DFT results

formula	symmetry	theory	result
Ta2PtAl	#71	r2SCAN	unscreened Drude ħω_p 5.76 eV; minimum unscreened ħω_p over polarizations 3.47 eV; lowest plasmon excitation energy 21.03 eV; plasmonic figure of merit −ε′/ε″ at 633 nm 0.10; solar absorptance of an opaque sample 39 %; luminous transmittance T_lum for a 10 nm thin film 23 %
La2Ni6GaSi	C2/m	r2SCAN	unscreened Drude ħω_p 2.69 eV; minimum unscreened ħω_p over polarizations 2.55 eV; lowest plasmon excitation energy 12.98 eV; plasmonic figure of merit −ε′/ε″ at 633 nm 0.48; solar absorptance of an opaque sample 39 %; luminous transmittance T_lum for a 10 nm thin film 26 %
Y2IrPt3Ga4	#115	r2SCAN	unscreened Drude ħω_p 4.49 eV; minimum unscreened ħω_p over polarizations 3.81 eV; lowest plasmon excitation energy 14.50 eV; plasmonic figure of merit −ε′/ε″ at 633 nm 0.14; solar absorptance of an opaque sample 40 %; luminous transmittance T_lum for a 10 nm thin film 30 %
YZr5	#189	r2SCAN	unscreened Drude ħω_p 3.01 eV; minimum unscreened ħω_p over polarizations 2.59 eV; lowest plasmon excitation energy 9.31 eV; plasmonic figure of merit −ε′/ε″ at 633 nm 0.05; solar absorptance of an opaque sample 38 %; luminous transmittance T_lum for a 10 nm thin film 16 %
Zr2AuAl	Pmmm	r2SCAN	unscreened Drude ħω_p 5.19 eV; minimum unscreened ħω_p over polarizations 3.49 eV; lowest plasmon excitation energy 15.05 eV; plasmonic figure of merit −ε′/ε″ at 633 nm 0.10; solar absorptance of an opaque sample 41 %; luminous transmittance T_lum for a 10 nm thin film 28 %
DyRhZn	Pnma	r2SCAN	unscreened Drude ħω_p 4.01 eV; minimum unscreened ħω_p over polarizations 3.09 eV; lowest plasmon excitation energy 13.57 eV; plasmonic figure of merit −ε′/ε″ at 633 nm 0.06; solar absorptance of an opaque sample 40 %; luminous transmittance T_lum for a 10 nm thin film 22 %
Y5Tl3	#193	r2SCAN	unscreened Drude ħω_p 1.66 eV; minimum unscreened ħω_p over polarizations 1.58 eV; plasmonic figure of merit −ε′/ε″ at 633 nm 0.01; solar absorptance of an opaque sample 49 %; luminous transmittance T_lum for a 10 nm thin film 33 %; average imaginary part of the interband relative permittivity (800–2500 nm) 26
Ir3Si	#140	r2SCAN	unscreened Drude ħω_p 2.60 eV; minimum unscreened ħω_p over polarizations 2.50 eV; solar absorptance of an opaque sample 43 %; luminous transmittance T_lum for a 10 nm thin film 13 %; spectral width of the indefinite-permittivity range 0.00 eV; average imaginary part of the interband relative permittivity (800–2500 nm) 38
Mg3Pd2PtZn3	#189	r2SCAN	unscreened Drude ħω_p 6.04 eV; minimum unscreened ħω_p over polarizations 5.48 eV; lowest plasmon excitation energy 12.28 eV; plasmonic figure of merit −ε′/ε″ at 633 nm 0.91; solar absorptance of an opaque sample 30 %; luminous transmittance T_lum for a 10 nm thin film 39 %
Mg6AgIn2	#12	r2SCAN	unscreened Drude ħω_p 6.83 eV; minimum unscreened ħω_p over polarizations 6.46 eV; lowest plasmon excitation energy 11.03 eV; plasmonic figure of merit −ε′/ε″ at 633 nm 1.7; solar absorptance of an opaque sample 15 %; luminous transmittance T_lum for a 10 nm thin film 18 %
Sc8RuAg2	#12	r2SCAN	unscreened Drude ħω_p 1.13 eV; minimum unscreened ħω_p over polarizations 0.97 eV; lowest plasmon excitation energy 12.30 eV; solar absorptance of an opaque sample 47 %; luminous transmittance T_lum for a 10 nm thin film 28 %; spectral width of the indefinite-permittivity range 0.00 eV
CuAuZn6	P-1	r2SCAN	unscreened Drude ħω_p 7.24 eV; lowest plasmon excitation energy 12.20 eV; plasmonic figure of merit −ε′/ε″ at 633 nm 0.48; solar absorptance of an opaque sample 27 %; luminous transmittance T_lum for a 10 nm thin film 16 %; spectral width of the indefinite-permittivity range 0.00 eV